Simulation summary

Ru(0001)-(2×2) with 0.25 ML of O in hcp sites, surface Ru atom (bonded to 9 Ru, and to 2 C of the adsorbate; 1.0 Å below the adsorbate-free surface's top heavy atom) beside intact adsorbed hexafluorobutadiene, at a coverage of 0.99/nm² | r²SCAN ΔSCF on r²SCAN+rVV10 geometries (remark: its lab check passed, but had no case like this; at best metastable, as a reacted form is lower; a bond of the surface opens) | core-level Ru 3d5/2 binding energy (from the Fermi level, calibrated to one measured line) 279.82 eV | core-level Ru 3d5/2 binding-energy shift (relative to the substrate's own line) -0.18 eV | initial-state part of the Ru 3d5/2 shift (relative to the substrate's own line) -0.31 eV | final-state (screening) part of the Ru 3d5/2 shift (relative to the substrate's own line) 0.13 eV
RuAl(110) (clean surface), surface Ru atom (bonded to 6 Al and 4 Ru, and to Cl and Mo of the adsorbate; 0.3 Å above the adsorbate-free surface's top heavy atom) beside intact adsorbed MoO2Cl2, at a coverage of 1.00/nm² | PBEsol ΔSCF on r²SCAN+rVV10 geometries (remark: its lab check passed, but had no case like this; partly dissociated, with a bond stretched by over 18%; its calibration, in a metal, may not carry over; at best metastable, as a reacted form is lower) | core-level Ru 3d5/2 binding energy (from the Fermi level, calibrated to one measured line) 279.17 eV